Simulation summary

We ran WC on the (001) surface of La2NiAgZn (space group P21/m, No. 11) (film thickness 6.9 Å) and found that its DOS within ~0.2 eV of EF is 0.870 states/eV per atom.
We ran HSE06 on the (010) surface of Mo3CoNi2Si3 (space group Imm2, No. 44) (film thickness 8.1 Å) and found that its DOS within ~0.2 eV of EF is 0.304 states/eV per atom.